## N3≡Ga• dangling bond near the SiO2/GaN polar-face interfaces, 0.7 Å into the GaN from interface 1, the Ga face, (0001), of GaN against SiO2, total charge 0, reaction: among the atoms of Ga-Cl + H2O, a step that breaks Ga-O, Ga-O and Ga-Cl and forms Ga-Cl, Ga-O and Ga-O
r2SCAN + transition-state theory with a kT/h prefactor results
remark: one path at one site in one model; a more direct path may be much lower; not checked against measurements
log₁₀ of the forward reaction rate constant, s⁻¹, at 125 °C: -3.9
log₁₀ of the forward reaction rate constant, s⁻¹, at 400 °C: 3.2
log10 k_reverse (s⁻¹) at 125 °C: -8.6
log10 k_reverse (s⁻¹) at 400 °C: 0.4